DFT results

Q: What does r2SCAN give for cubic Sr3Ir4Si4 in I-43m?
A: The shear modulus of elasticity is 62 GPa and the Young's modulus (Y) is 160 GPa.

Q: What does r2SCAN give for the (210) surface of Fe3Si in Fm-3m?
A: The WF is 4.34 eV.